compound	symmetry	method	shear modulus μ [GPa]	Young's modulus E [GPa]	transverse contraction ratio	mass per unit volume [g/cc]	bulk modulus of elasticity [GPa]	universal anisotropy
ordered FeSb1.5As0.5	#6	r²SCAN	57.9	140	0.21	7.69	72.2	1.7
ordered Hf0.5Ti0.5N	#141	r²SCAN	178	439	0.24	9.91	279	0.24
Hf2CTe	#194	r²SCAN	104	254	0.22	11.7	150	0.03
Sr2ScPd4Sn3	#115	r²SCAN	22.1	60.8	0.37	7.18	80.1	0.28
RbAu3Se2	#164	r²SCAN+rVV10	8.7	23.0	0.32	8.30	20.5	2.4
KLi6IrO6	#166	r²SCAN	51.9	133	0.28	4.48	101	0.63
NiAu2(NH3)2(CN)4	#15	r²SCAN+rVV10	12.6	32.7	0.30	3.89	16.5	7.5
Mn6AlGe	#123	r²SCAN	72.6	174	0.20	6.56	95.6	0.66
Ta5Rh	#123	r²SCAN	65.1	178	0.37	16.2	221	0.52
AgHgPS4	#7	r²SCAN	16.3	42.3	0.30	4.97	33.8	0.40
Tb2Tl	Pmmn	r²SCAN	27.2	70.6	0.30	10.2	57.8	0.75
V3MoO6	#146	r²SCAN+U	62.3	170	0.37	5.40	216	0.43